Computed values

tetragonal AuRh$_{2}$Hf$_{2}$ (P4/mbm), (101) slab, film thickness 10.3 Å; BEEF-vdW (remark: doubtful); DOS within ~0.2 eV of E$_{F}$ 0.647 states/eV per atom
CrNi2 (I4/mmm); MVS; DOS within ~0.2 eV of E$_{F}$ 1.096 states/eV per atom; average electron speed at the Fermi level 3.003 10⁵ m/s
cubic zirconium nitride, (001) slab, film thickness 6.8 Å; DFT-LDA; DOS within ~0.2 eV of E$_{F}$ 0.315 states/eV per atom
tetragonal AgMg$_{3}$Ba$_{4}$ (P4/mmm); HISS; DOS within ~0.2 eV of E$_{F}$ 0.817 states/eV per atom
SrCaAu2Zn2 (P-3m1), (11-20) surface, 6.8 Å film; r2SCAN meta-GGA (remark: doubtful); DOS within ~0.2 eV of E$_{F}$ 0.623 states/eV per atom
tetragonal Mo$_{2}$GeSi$_{3}$ (P4mm), (110) slab, film thickness 9.1 Å; LDA (VWN); DOS within ~0.2 eV of E$_{F}$ 0.482 states/eV per atom
tetragonal CuYAs$_{2}$ (I4/mmm), (100) slab, film thickness 7.7 Å; HSE06 hybrid DFT; DOS within ~0.2 eV of E$_{F}$ 0.239 states/eV per atom
monoclinic Cu$_{5}$Au$_{2}$Pd$_{4}$ (C2/m), (100) slab, film thickness 12.8 Å; OFR2 (remark: doubtful); DOS within ~0.2 eV of E$_{F}$ 0.395 states/eV per atom
hexagonal AlAg$_{5}$ (P$\bar{6}$2m), (10$\bar{1}$0) slab, film thickness 17.1 Å; WC; DOS within ~0.2 eV of E$_{F}$ 0.321 states/eV per atom
tetragonal Ga$_{2}$Pt$_{2}$Ba (P4/nmm), (100) slab, film thickness 8.9 Å; r2SCAN+D3(BJ)+SOC; DOS within ~0.2 eV of E$_{F}$ 0.447 states/eV per atom
Pd (Fm-3m), (311) surface, 5.8 Å film; r2SCAN meta-GGA; DOS within ~0.2 eV of E$_{F}$ 2.015 states/eV per atom
Cu$_{2}$CeLiP$_{2}$, (11$\bar{2}$0)-oriented film, approx. thickness 8 Å, La instead of the outermost Ce; GGA-PBEsol; DOS within ~0.2 eV of E$_{F}$ 0.771 states/eV per atom; spin polarization near the Fermi level 68.75 %; highest spin magnetic moment among all atomic sites 0.597 μB
tetragonal PtCo$_{2}$Fe (P4mm), (110) slab, film thickness 7.4 Å; HSEsol; DOS within ~0.2 eV of E$_{F}$ 0.246 states/eV per atom; spin polarization near the Fermi level -28.13 %; highest spin magnetic moment among all atomic sites 3.352 μB
Mn3Si (Pmmn); GGA-PBEsol (remark: doubtful); DOS within ~0.2 eV of E$_{F}$ 0.937 states/eV per atom; spin polarization near the Fermi level -3.05 %; highest spin magnetic moment among all atomic sites 1.816 μB; vs observed: Mn3Si (DO3, Fm-3m): ordered moment = 1.7 μB (for Mn, B site, neutron diffraction)
tetragonal Cu$_{3}$Pt (I4/mmm); GGA-PBEsol; DOS within ~0.2 eV of E$_{F}$ 0.277 states/eV per atom
ZrYGe, (100)-oriented film, slab thickness of about 8 Å, indexed in the ordered cell, Y atoms nearest the surface replaced with La; r2SCAN meta-GGA; DOS within ~0.2 eV of E$_{F}$ 0.937 states/eV per atom